Calculated properties

V_O near the a-SiO$_{2}$/β-Ga$_{2}$O$_{3}$(010) interface, z = 5.8 Å into a-SiO$_{2}$ (z = 0 at interface 1), bonding neighbors: 2 Si
functional: HSE
remark: one site in one model; includes a wider rearrangement of the stack; not converged with the cell's size; this method missed its lab check
transition level above valence band of β-Ga2O3 (+2/0): 2.42 eV
transition level below conduction band of β-Ga2O3 (+2/0): 1.77 eV
transition level above valence band of amorphous SiO2 (+2/0): 2.71 eV
transition level below conduction band of amorphous SiO2 (+2/0): 4.76 eV

an O vacancy with 2 N in place of 2 O beside it near the interface of amorphous Al2O3 on β-Ga2O3(-201), 1.1 Å into the β-Ga2O3 from interface 1
functional: r²SCAN
remark: one site in one model; the defect moves or rebonds away from this site; includes a wider rearrangement of the stack; a broken-symmetry spin state; the same calculation in HSE06 missed its lab check
transition level above valence band of β-Ga2O3 (+2/+1): 1.16 eV